r²SCAN+rVV10 gives C12H9InO6 (space group Pmc2_1, #26) a density of 2.27 g/cm³.